Calculated properties

Within RPBE on r2SCAN geometries, a lattice O atom given an initial recoil energy in IGZO (InGaZnO4) (layered, Ga/Zn-ordered structure, axes b < a < c, bonded to 3 In and 1 Zn, 182-atom cell at 0 K, kicked along [-0.12 -1 0.98], 48° from pointing at a bonded neighbour, on a line that passes 0.6 Å from the Ga atom 4.5 Å ahead, one trajectory after a recoil of 15.7 eV) (remark: not checked against measurements) is found to have a stored defect energy after relaxation of 6.02 eV.

A recoiling O atom in HfO2 (monoclinic baddeleyite structure, axes a < b < c, β = 99°, bonded to 4 Hf, 192-atom cell at 0 K, kicked about 3° off [100], 61° from pointing at a bonded neighbour, on a line that passes 1.1 Å from the O atom 2.8 Å ahead, one trajectory after a recoil of 42.8 eV) was studied in HSE06 on r2SCAN geometries (remark: not checked against measurements), where its stored defect energy after relaxation equals 5.73 eV.

A lattice P atom given an initial recoil energy in gallium phosphide (GaP) (F-43m) (single 15.7 eV recoil event in a 144-atom cell at 0 K, 4-fold Ga coordination, launched ~3° from [110] and 33° from the vector to a bonded neighbour, initial line of flight passing 0.2 Å from the P atom 3.9 Å ahead) was studied in RPBE on r2SCAN geometries (remark: not checked against measurements), where its stored defect energy after relaxation equals 3.90 eV.

Within RPBE on r2SCAN geometries, a recoiling B atom in BN (F-43m) (bonded to 4 N, 184-atom cell at 0 K, kicked about 3° off [111], 3° from pointing at a bonded neighbour, on a line that passes 0.1 Å from the N atom 1.6 Å ahead, one trajectory after a recoil of 39.1 eV) (remark: not checked against measurements) is found to have a stored defect energy after relaxation of 14.38 eV.

A lattice N atom given an initial recoil energy in disilicon dinitride oxide (Si2N2O) (sinoite structure, c < b < a, PKA bonded to 3 Si, 200-atom supercell, 0 K, recoil along [0.71 -0.33 1], 32° from the direction to a bonded neighbor, impact parameter 0.9 Å with the Si atom 1.4 Å ahead, single trajectory, PKA energy 29.7 eV) was studied in DFT (r2SCAN) (remark: not checked against measurements), where its stored defect energy after relaxation equals 9.92 eV.

A lattice Ga atom given an initial recoil energy in gallium antimonide (GaSb) (F-43m) (single 6.31 eV recoil event, 4 Sb nearest neighbours, 144-atom supercell at 0 K, initial velocity ~3° from [-1-1-1] and 68° from the vector to one of those neighbours, aimed to miss the Sb atom 4.5 Å ahead by 2.3 Å) was studied in PBEsol on r2SCAN geometries (remark: not checked against measurements), where its stored defect energy after relaxation equals 3.18 eV.

Within r2SCAN molecular dynamics, a recoiling As atom in InGaAs2 (CuAu-ordered zinc blende structure, bonded to 2 Ga and 2 In, 144-atom cell at 0 K, kicked about 3° off [111], 70° from pointing at a bonded neighbour, on a line that passes 2.2 Å from the As atom 3.3 Å ahead) (remark: not checked against measurements) is found to have a stored defect energy after relaxation (9.95 eV PKA) of 5.49 eV.

Within PBEsol on r2SCAN geometries, a lattice F atom given an initial recoil energy in aluminum fluoride (AlF3) (α-AlF3, 2 Al neighbours, 176-atom supercell at 0 K, PKA direction ≈3° from [-1010], 78° from the closest bond direction, impact parameter 0.2 Å with the F atom 3.4 Å ahead, single trajectory at E_PKA = 20.6 eV) (remark: not checked against measurements) is found to have a stored defect energy after relaxation of 5.23 eV.